r²SCAN predicts that an O atom (bonded to 2 Ga and 1 Zn; 3.18 Å from the defect) at interstitial H (charge -1; as H on metal; nearest metals Zn at 1.6 Å, Zn at 1.8 Å, Zn at 3.3 Å, Ga at 3.4 Å and Ga at 3.7 Å) in amorphous InGaZnO4 of low density (5.24 g/cm³) (remark: such values missed their lab check; a learned potential made the glass; usually not the lowest form at this charge) has a ¹⁷O C_Q of 4.86 MHz and a quadrupolar asymmetry of 0.22.

HSE06 on r2SCAN geometries gives an O atom (bonded to 3 In and 1 Zn; 2.89 Å from the defect) at an O vacancy (charge 0; the missing O was bonded to 2 In and 2 Zn; nearest metals Zn at 1.7 Å, In at 1.7 Å, In at 2.3 Å, Zn at 3.0 Å and Ga at 3.5 Å) in a-In–Ga–Zn–O with cation ratio In:Ga:Zn = 1:1:2 (remark: such values missed their lab check; a learned potential made the glass; the structure isn't a minimum in HSE06) a ¹⁷O C_Q of 1.42 MHz.

HSE06 on r2SCAN geometries predicts that an O atom (bonded to 2 In and 1 Ga; 3.31 Å from the defect) at interstitial H (charge -1; as a hydroxyl; nearest metals Ga at 2.4 Å, In at 2.4 Å, Ga at 2.4 Å, In at 2.7 Å and Ga at 2.7 Å) in amorphous In-Ga-O with In:Ga = 2:1 (remark: such values missed their lab check; a learned potential made the glass; the structure isn't a minimum in HSE06; metals trap two of the electrons, and in HSE06 such forms are almost never as stable as charge +1) has a ¹⁷O C_Q of 3.56 MHz.